Simulation summary

- NbMoB (space group Cmcm): DFT-r2SCAN modulus of rigidity 162 GPa, Young's modulus (Y) 404 GPa